DFT results

## La$_2$O$_2$(SO$_4$) (C2/c)
hybrid DFT (HSE06) results
magnetic moment: 0.0 Bohr magnetons per atom

## Al<sub>8</sub>Cu<sub>4</sub>Ce (I4/mmm)
r2SCAN+rVV10 results
magnetic moment: 0.0 Bohr magnetons per atom

## Na15Pt8InH16F64 (C2)
DFT (r2SCAN) results
magnetic moment: 0.0 Bohr magnetons per atom

## V$_3$SiC$_2$ (P6$_3$/mmc)
DFT (PBEsol) results
magnetic moment: 0.0 Bohr magnetons per atom

## Ti$_2$CSb (P6$_3$/mmc)
DFT (PBEsol) results
magnetic moment: 0.0 Bohr magnetons per atom

## Be2Sn2As3P (C2)
r2SCANh results
magnetic moment: 0.0 Bohr magnetons per atom

## InSb2Se3 (P-3m1)
r2SCAN+rVV10 results
magnetic moment: 0.0 Bohr magnetons per atom

## U$_2$Al (C2/m)
DFT (r2SCAN) results
magnetic moment: 0.0 Bohr magnetons per atom